DFT results

Q: What does PBEsol give for CaScGe₂ in P2₁/m?
A: The calculated bandgap energy is 0.00 eV.

Task: estimate the HSE06 result for Ga3Al2P5 in Cmc21.
Answer: calculated bandgap energy 2.36 eV